{"compound": "InSe", "system": "freestanding sheet, uniaxially strained in-plane by +0.8%, normal to a shortest lattice vector", "method": "DFT-PBE", "ionization potential [eV]": 5.93}
{"compound": "Fe₂SbTe", "space_group": "P-6m2, hexagonal", "method": "DFT (LDA)", "density of states within about 0.2 eV of the Fermi level [states/eV per atom]": 0.835, "mean Fermi velocity [10⁵ m/s]": 3.202, "spin polarisation near the Fermi level [%]": -22.30, "largest spin moment on one atom [μB]": 1.211}
{"compound": "W₂LaLiO₈", "space_group": "I-4, tetragonal", "system": "under biaxial strain of -1% in the (001) plane", "method": "DFT-PBEsol", "volume [Å³ per atom]": 13.0}
{"compound": "SnMgO₂", "space_group": "P4mm, tetragonal", "method": "DFT (LDA)", "mean electron mass [electron masses]": 0.51}
{"compound": "ordered Zr₀.₅Ti₀.₅PCl", "system": "freestanding sheet", "method": "DFT-r2SCAN", "calculated band gap [eV]": 1.93}
{"compound": "Mo₂Fe", "space_group": "P-3m1, trigonal", "system": "P-3m1 ordering, 67% unlike pairs", "method": "DFT (LDA)", "net moment [μB per atom]": 0.61}
{"compound": "ordered Zr₀.₂₅Ti₀.₇₅O₂", "space_group": "C222, orthorhombic", "system": "-3% uniaxial deformation along [001]", "method": "PET-OMat-S (machine-learned potential)", "energy relative to the unstrained cell [meV/atom]": 4.992, "uniaxial stress, positive in tension [GPa]": -4.144}
{"compound": "SrHF", "space_group": "F-43m, cubic", "system": "under biaxial strain of -1.5% in the (001) plane", "method": "AM05", "energy relative to the unstrained cell [meV/atom]": 2.551, "mean in-plane stress, positive in tension [GPa]": -1.636}
{"compound": "Ga2Al2As3Bi", "space_group": "Pm", "system": "-0.5% uniaxial strain along [100]", "method": "GFN1-xTB (tight binding)", "volume [Å³ per atom]": 26.3}
{"compound": "ordered In₀.₅Al₀.₅P₀.₅As₀.₅", "space_group": "R3m, rhombohedral", "system": "under biaxial strain of +2% in the (0001) plane", "method": "HSE06@PBE", "calculated smallest direct gap [eV]": 1.460}
{"compound": "Ni₂PdPt₃Co₂", "space_group": "Pmm2, orthorhombic", "system": "under biaxial strain of -1% in the (100) plane", "method": "DFT-PBE", "volume [Å³ per atom]": 13.3}
{"compound": "MgCdPI", "space_group": "P3m1", "method": "GW (G₀W₀@PBE)", "calculated smallest direct gap [eV]": 1.129}